Simulation summary

1. monoclinic Si3CoPt4 (C2/m), with the lattice vectors of Fe3CoPt4: DFT (PBEsol) density of states within about 0.2 eV of the Fermi energy 0.476 states/eV per atom
2. Ni3Cu2 (R-3m): hybrid DFT (HSE06) density of states within about 0.2 eV of the Fermi energy 0.263 states/eV per atom, spin polarization near the Fermi level -18.19 %, highest spin moment of any atom 1.030 Bohr magnetons
3. orthorhombic FeCo2Rh (Pmm2): DFT (PBEsol) (remark: not the ground state) density of states within about 0.2 eV of the Fermi energy 1.438 states/eV per atom, mean carrier speed at the Fermi energy 2.198 10⁵ m/s, spin polarization near the Fermi level -0.09 %, highest spin moment of any atom 2.482 Bohr magnetons, energy difference ΔE with respect to the I-4m2 phase 3.69 meV atom⁻¹
4. monoclinic Ru7Ga3 (C2/m): DFT (PBEsol) density of states within about 0.2 eV of the Fermi energy 0.823 states/eV per atom
5. orthorhombic Ta4MoSi3 (Cmmm), under 2 GPa pressure: DFT (r2SCAN) density of states within about 0.2 eV of the Fermi energy 0.531 states/eV per atom
6. tetragonal CdFeRh4Al2 (P4/mmm): N12 density of states within about 0.2 eV of the Fermi energy 0.295 states/eV per atom, spin polarization near the Fermi level -32.97 %, highest spin moment of any atom 3.024 Bohr magnetons
7. elemental bismuth-IV (Cmce), uniaxial strain ε = -3% along [010]: hybrid DFT (HSE06) density of states within about 0.2 eV of the Fermi energy 0.493 states/eV per atom, uniaxial stress (tension positive) -1.357 GPa
8. orthorhombic V4CuNi3 (Fmm2), (001) biaxial strain, ε = -1.5%: DFT (r2SCAN) density of states within about 0.2 eV of the Fermi energy 1.041 states/eV per atom, E(ε) − E(0) 6.299 meV atom⁻¹, average in-plane stress (tensile positive) -5.737 GPa